compound & symmetry & system & method & remark & result & experiment \\
\hline
ZrTiO4 & I-4m2 & - & an independent-particle absorption spectrum (r2SCAN, shifted to G0W0's gap) & - & Abbe number 24.3; spread in the absorption edge across light polarizations 0.68 eV; photovoltaic efficiency limit for an absorber thickness of 500 nm 0.0 %; α(315 nm) 0.00 per μm; birefringence at 315 nm 0.247; index of refraction n for 315 nm light 2.46 & ZrTiO4 (Pbcn): refractive index 2.2 (film, at 500 nm) \\
GaSCl & Pnnm & - & r2SCAN+D4 with independent particles and HSE06's gap & - & Abbe number 24.6 & - \\
Cs3PO4 & Imm2 & gap: HSE06, wavelength: 589, thickness: 500 & an independent-particle absorption spectrum (r2SCAN, shifted to HSE06's gap) & - & Abbe number 54.7 & - \\
cotunnite-type SrCl2 & Pnma & gap: HSE06, wavelength: 589, thickness: 500 & an independent-particle absorption spectrum (r2SCAN+rVV10, shifted to HSE06's gap) & - & Abbe number 48.8 & - \\
In2TaBrF6 & P-3 & - & an independent-particle absorption spectrum (r2SCAN+rVV10, shifted to G0W0's gap) & - & Abbe number 21.3; spread in the absorption edge across light polarizations 0.03 eV; α(230 nm) 14.52 per μm; birefringence at 230 nm 0.189; index of refraction n for 230 nm light 2.14; computed offset of the absorption edge above Eg 0.00 eV & - \\
AlTh2TaO8 & P2 & - & r2SCAN with independent particles and HSE06's gap & - & Abbe number 43.3 & - \\
K2MgH4 & I4/mmm & gap: HSE06, wavelength: 589, thickness: 500 & an independent-particle absorption spectrum (r2SCAN+rVV10, shifted to HSE06's gap) & - & Abbe number 23.7 & - \\
InZrCl4F & C2/m & - & an independent-particle absorption spectrum (r2SCAN+rVV10, shifted to G0W0's gap) & - & Abbe number 29.0; spread in the absorption edge across light polarizations 0.27 eV; α(230 nm) 27.43 per μm; birefringence at 230 nm 0.742; index of refraction n for 230 nm light 1.89; computed offset of the absorption edge above Eg 0.40 eV & - \\
MgBe2Cl6 & C2 & gap: HSE06, wavelength: 589, thickness: 500 & an independent-particle absorption spectrum (r2SCAN+rVV10, shifted to HSE06's gap) & - & Abbe number 53.9 & - \\
LiInHfBr6 & R3 & gap: HSE06, wavelength: 589, thickness: 500 & an independent-particle absorption spectrum (r2SCAN, shifted to HSE06's gap) & - & Abbe number 13.0 & - \\
Zn2B2O5 & Cm & gap: HSE06, wavelength: 589, thickness: 500 & an independent-particle absorption spectrum (r2SCAN+rVV10, shifted to HSE06's gap) & - & Abbe number 61.9 & - \\
PaBO4 & I4_1/amd & - & r2SCAN with independent particles and HSE06's gap & - & Abbe number 23.1 & - \\
SrCaSi2N4 & I-4 & gap: HSE06, wavelength: 589, thickness: 500 & an independent-particle absorption spectrum (r2SCAN, shifted to HSE06's gap) & - & Abbe number 33.5 & - \\
ThTi2O6 & C2/m & - & r2SCAN with independent particles and HSE06's gap & - & Abbe number 27.2 & - \\
CsAsF6 & R-3 & gap: HSE06, wavelength: 150, thickness: 500 & an independent-particle absorption spectrum (r2SCAN, shifted to HSE06's gap) & - & Abbe number 101.4 & - \\
Rb3NbS4 & I-43m & - & an independent-particle absorption spectrum (r2SCAN+D3, shifted to HSE06's gap) & on HSE06's gap & Abbe number 10.8 & - \\
Cd2B5O9I·H2O & P1 & gap: HSE06, wavelength: 532, thickness: 500 & an independent-particle absorption spectrum (PBEsol, shifted to HSE06's gap) & - & Abbe number 39.4 & - \\
ScAc3O6 & R3 & - & r2SCAN with independent particles and HSE06's gap & - & Abbe number 37.1 & - \\
Li2Br3O2(ClO2) & P1 & gap: HSE06, wavelength: 589, thickness: 500 & an independent-particle absorption spectrum (r2SCAN+rVV10, shifted to HSE06's gap) & - & Abbe number 16.2 & - \\
NaInZrBr6 & R3 & gap: HSE06, wavelength: 589, thickness: 500 & an independent-particle absorption spectrum (r2SCAN, shifted to HSE06's gap) & - & Abbe number 4.8 & - \\